formula; case; functional; remark; apparent activation energy relative to the separated reactants [eV]; activation barrier relative to the adsorbed state [eV]; transition-state destabilization by the inhibitor (positive if raised), inhibited minus uninhibited surface at their respective best sites [eV]
bare Ru(0001); "reaction HfCp(NMe2)3 → Hf(C5H5)(NMe2)2* + NMe2* (HfCp(NMe2)3 = (cyclopentadienyl)tris(dimethylamido)hafnium) at a full inhibitor layer of 1,2,4-triazole (bound by triazole → C2H3N3*; 3.8 per nm²), less one molecule per cell,, 1.57 nm² cell"; optB88-vdW//r²SCAN+rVV10; "not checked against measurements; an unconfirmed saddle"; -0.02; 1.28; 1.68